Simulation summary

Compound & Space group & Functional & Result \\
\hline
Bi2SeS2 & Immm & r²SCAN+rVV10 & bulk elastic modulus 41 GPa \\
Cs3LiIrO4 & C2/c & DFT (r2SCAN) & electron effective mass mn* (density of states) 18 m_e; electron effective density of states (Nc) at 300 K 1.9e+21 cm⁻³; CB1–CB2 separation within the CBM spin channel 0.00 eV; valence-band hole effective mass 46 m_e; m*_DOS,h 18 m_e; valence-band effective DOS at 300 K 2e+21 cm⁻³ \\
perovskite CuSeO3 & Pnma & r²SCAN shifted to the HSE06 gap & refractive index n along [100] at λ = 589 nm 2.17; refractive index along the b axis at 589 nm 2.27; real part of the refractive index for E ∥ c at 589 nm 2.09 \\
half-Heusler ZrPtSn & - & DFT (r2SCAN) & per-atom electron population of the occupied Sn(5p) states 3.0; occupied Sn 5p band center relative to the valence band maximum -2.63 eV \\
CaGeIrO5 & C2/c & DFT (r2SCAN) & electron effective mass mn* (density of states) 4.1 m_e; electron effective density of states (Nc) at 300 K 2.1e+20 cm⁻³; CB1–CB2 separation within the CBM spin channel 1.91 eV; valence-band hole effective mass 1.6 m_e; m*_DOS,h 9.5 m_e; valence-band effective DOS at 300 K 7.4e+20 cm⁻³ \\
Hg4CdAs2I4 & P2_1 & r²SCAN + SOC & valence-band spin splitting 28 meV; linear spin-splitting coefficient for holes 0.26 eV Å; CB spin splitting 0.00 meV; spin-splitting parameter α of the conduction band 0.22 eV Å \\
Na4ZnPd3O8 & C2/m & DFT (r2SCAN) & energy separation between the two highest valence bands 0.54 eV \\
ThRu4Sb12 & Im-3 & DFT (r2SCAN) & volume per atom 23.8 A^3/atom \\